Simulation summary

When an isolated sheet of TiSnS4 (+3% uniaxial strain along a shortest lattice vector) is calculated with PBE, the energy relative to the unstrained cell is 5.992 meV/atom and the uniaxial stress, positive in tension is 1.825 N/m.
When MnS [R-3m] (+1.5% biaxial strain in the (10-10) plane) is calculated with CHGNet 0.3.0 (machine-learned potential), the energy relative to the unstrained cell is 2.379 meV/atom and the mean in-plane stress, positive in tension is 1.304 GPa.
When monoclinic LiAg3Cl4 [#12] (+3% biaxial strain in the (001) plane, other dimensions held) is calculated with PET-MAD-S 1.6 (machine-learned potential), the energy relative to the unstrained cell is 9.647 meV/atom and the mean in-plane stress, positive in tension is 2.357 GPa.
When MgSnN2 [P3m1] (-1% biaxial strain in the (0001) plane) is calculated with PBE, the energy relative to the unstrained cell is 2.422 meV/atom and the mean in-plane stress, positive in tension is -2.608 GPa.
We ran MACE-MPA-0+D3(BJ) (machine-learned potential) on an isolated sheet of SnSSe (-1.2% uniaxial strain along a shortest lattice vector) and found that its energy relative to the unstrained cell is 1.105 meV/atom and its uniaxial stress, positive in tension is -0.741 N/m.
We ran PET-OMAD-S (machine-learned potential) on monoclinic TiTaGeSi3 [#5] (-1.2% biaxial strain in the (100) plane) and found that its energy relative to the unstrained cell is 4.749 meV/atom and its mean in-plane stress, positive in tension is -4.411 GPa.
We ran r²SCAN on rhombohedral Cd3BeS3Se [#160] (+4.5% shear strain between [1-100] and [11-20]) and found that its energy relative to the unstrained cell is 3.802 meV/atom and its shear stress is 1.174 GPa.
We ran PBEsol on tetragonal InGa4As2Sb3 [#119] (+2.4% biaxial strain in the (001) plane, other dimensions held) (remark: doubtful) and found that its energy relative to the unstrained cell is 10.88 meV/atom.